According to rev-vdW-DF2, the band of the bend of OH bonded to Hf (one mode per cell) at the reacting site before the step OH* + EtSH → SEt* + H2O on hydroxylated m-HfO2(-111) surface (OH coverage: 2.3 nm⁻² terminal, 2.3 nm⁻² bridging) (in-plane cell area of 1.3 nm²) (remark: such values missed their lab check in r2SCAN+rVV10) has a ν̃_harm of 679 1/cm. According to r2SCAN+rVV10, the band of the bend of NH bonded to Hf and Si (one mode per cell) at the reacting site after the step N-H* + HfCp(NMe2)3 → N-Hf(C5H5)(NMe2)2* + HNMe2 on β-Si3N4(0001) with 6.0 NH2 and 6.0 NH per nm² (1.5 nm² cell) (remark: such values missed their lab check in r2SCAN+rVV10; the product may have lower forms) has a ν̃_harm of 1121 1/cm.